[r2SCAN+U] monoclinic La1 Mo16 O48 Y15 (space group #8): average volume per atom = 12 Å^3/atom
[r²SCAN] tetragonal Pb1 Pd5 Se2 (space group #139): average volume per atom = 19 Å^3/atom
[r²SCAN] orthorhombic Cu3 Sr3 Zn1 (space group #44): average volume per atom = 26 Å^3/atom
[r²SCAN] ZrNb2C2 (space group P-3m1): average volume per atom = 14 Å^3/atom